ZrPI (P3m1) / vdW-DF2 / elastic stiffness coefficient c33: 29.49 GPa / elastic stiffness coefficient c44: 5.49 GPa / ν_VRH: 0.266